Crystal; Space group; Case; Functional; Remark; Result
beta-V2O5; P21/m; interstitial H; r²SCAN+rVV10, against HSE06's band edges; -; "energy separation between the deepest defect level and the nearest band edge 0.22 eV; Hi donor level below the CBM 0.22 eV"
rhombohedral Sr2PBr; No. 166; H interstitial defect (H_i); r²SCAN+rVV10, against HSE06's band edges; -; "energy separation between the deepest defect level and the nearest band edge 0.85 eV; donor ionization energy ΔED from the conduction band edge 0.85 eV; acceptor level above the VBM 1.37 eV"
trigonal thorium tin iodide (ThSnI6); No. 163; In substitutional on Sn (InSn); r²SCAN+rVV10, against HSE06's band edges; -; "energy separation between the deepest defect level and the nearest band edge 0.98 eV; acceptor level above the VBM 0.98 eV"
K3SbSe4; R3c; interstitial H; r²SCAN+rVV10, against HSE06's band edges; -; "energy separation between the deepest defect level and the nearest band edge 1.04 eV; donor ionization energy ΔED from the conduction band edge 1.04 eV; Hi acceptor level above the VBM 1.43 eV"
monoclinic KZrSe2F; No. 11; H interstitial defect (H_i); r²SCAN+rVV10, against HSE06's band edges; -; "energy separation between the deepest defect level and the nearest band edge 0.38 eV; donor ionization energy ΔED from the conduction band edge 0.38 eV; acceptor level above the VBM 1.55 eV"
monoclinic Ba2P2S6; No. 14; H interstitial defect (H_i); r²SCAN+rVV10, against HSE06's band edges; -; "energy separation between the deepest defect level and the nearest band edge 2.03 eV; donor ionization energy ΔED from the conduction band edge 2.03 eV; Hi acceptor level above the VBM 2.26 eV"
β-ThCl4; -; H interstitial defect (H_i); r²SCAN+rVV10, against HSE06's band edges; -; "energy separation between the deepest defect level and the nearest band edge 2.30 eV; Hi donor level below the CBM 2.30 eV; acceptor level above the VBM 3.02 eV"
orthorhombic samarium rhodium oxide (SmRhO3); No. 62; H interstitial defect (H_i); r²SCAN, against HSE06's band edges; 4f levels left out; "energy separation between the deepest defect level and the nearest band edge 0.40 eV; donor ionization energy ΔED from the conduction band edge 0.40 eV; acceptor level above the VBM 2.28 eV"
spinel MgIn2S4; -; H interstitial defect (H_i); r²SCAN, against HSE06's band edges; -; "energy separation between the deepest defect level and the nearest band edge 0.49 eV; Hi donor level below the CBM 0.49 eV; acceptor level above the VBM 2.26 eV"
orthorhombic rubidium lead bromide (RbPbBr3); No. 63; Se substitutional on Br (SeBr); r²SCAN+rVV10, against HSE06's band edges; -; "energy separation between the deepest defect level and the nearest band edge 1.47 eV; acceptor level above the VBM 1.47 eV"
tetragonal Cs2Th(AsO4)2; No. 141; Ge substitutional on As (GeAs); r²SCAN, against HSE06's band edges; -; "energy separation between the deepest defect level and the nearest band edge 1.81 eV; acceptor level above the VBM 1.81 eV; classical capture barrier height in the configuration coordinate diagram 0.72 eV"
Tl2Cd3Br8; R-3m; In on Cd's site; r²SCAN+rVV10, against HSE06's band edges; -; "energy separation between the deepest defect level and the nearest band edge 1.66 eV; depth of the donor level below the CBM 1.66 eV; acceptor level above the VBM 2.25 eV"